Simulation summary

formula	system	functional	remark	min(a_pc, b_pc, c_pc) [Å]	pseudocubic lattice parameter b_pc, with a_pc ≤ b_pc ≤ c_pc [Å]	longest pseudocubic lattice parameter [Å]
(Ca, W) co-doped monoclinic HfO2 (P21/c) with 3.12% Ca and 3.12% W on the cation sites	zero stress, one Hf30CaWO64 special quasirandom structure (SQS)	r2SCAN+rVV10	not checked against measurements	5.094	5.188	5.255
monoclinic HfO2:Se (P21/c, Se on 1.56% of anion sites)	no external stress, supercell composition Hf32O63Se	DFT-r2SCAN	not checked against measurements	5.126	5.225	5.267
monoclinic (P21/c) HfO2 with Sc on 9.38% of the cation sites and V on 9.38% of the cation sites	stress-free, one quasi-random Hf26Sc3V3O64 cell	DFT-PBEsol	not checked against measurements	5.065	5.123	5.284
non-polar orthorhombic (Pbcn) HfO2 with N on 1.56% of the anion sites and H on 1.56% of the anion sites	no external stress, supercell composition Hf32O62NH	DFT (LDA)	not checked against measurements	4.893	5.145	5.629